Simulation summary

crystal & symmetry & method & calculated energy band gap [eV] \\
\hline
K2Au4AsPSe8 & P222, No. 16 & PBE0 & 2.01 \\